DFT results

FrAmSe4 (P4/nbm) / r2SCAN+rVV10 / electrons per atom (filled shells, Am 6d) 2.0 / electrons per atom (filled shells, Am 5f) 6.5 / band centre from the Fermi level (filled shells, Am 5f) -0.61 eV / electrons per atom (filled shells, Se 4p) 4.4 / band centre from the Fermi level (filled shells, Se 4p) -2.70 eV
Rh5Te8 (P-3m1) / DFT-r2SCAN / elastic constant (C11) 125 GPa / elastic constant (C12) 64.6 GPa / elastic constant (C13) 44.1 GPa / elastic constant (C33) 87.0 GPa / elastic constant (C44) 33.8 GPa / elastic constant (C14) 6.5 GPa
Mn4GeC2As (P-6m2) / DFT-r2SCAN / absorption of a small sphere in water (400 to 700 nm) 11 μm²/μm³ / absorption of a small sphere in water (700 to 1350 nm) 4.4 μm²/μm³
AlGa4Mg2 (I4/mmm) / DFT-r2SCAN / resistivity times mean free path along worst axis 27.4 ×10⁻¹⁶ Ω m²
Ca2Rb3F7 (I4/mmm) / DFT-r2SCAN / electron mass (in the ab plane) 0.53 m_e / electron mass (along c) 0.69 m_e
Cd2Rb2SeS2 (C2/m) / DFT-HSE06 / calculated least direct gap 1.80 eV / calculated band gap with spin-orbit coupling 1.77 eV
Cu2Rh2Fe (R-3m) / DFT-r2SCAN / calculated band gap 0.00 eV
SnRbCsS3 (C2/m) / r2SCAN+rVV10 / mean Bader basin volume (Cs) 40.0 Å³ / mean Bader basin volume (Rb) 28.9 Å³ / mean Bader basin volume (Sn) 18.9 Å³ / mean Bader basin volume (S) 38.1 Å³
La6Rh3Sn (P21/m) / DFT-r2SCAN / volume 30.4 Å³ per atom
AlNb2Hf (P21/m) / DFT-r2SCAN / unscreened plasma energy of free electrons 4.36 eV / least unscreened plasma energy over polarisations 2.71 eV / lowest plasmon 19.03 eV / plasmonic quality −ε1/ε2 at 633 nm 0.17 / sunlight absorbed by an opaque piece 38 % / daylight through a 10 nm film 21 %
RhGeS (P21) / DFT-r2SCAN / distance to the next valence band 0.13 eV
AuAg2F (P4/mmm) / DFT-r2SCAN / interband ε2 (0.5 eV) 0.02 / interband ε2 (0.75 eV) 7.4 / interband ε2 (1 eV) 12 / interband ε2 (1.25 eV) 8.1 / interband ε2 (1.5 eV) 3.8 / interband ε2 (2 eV) 1.8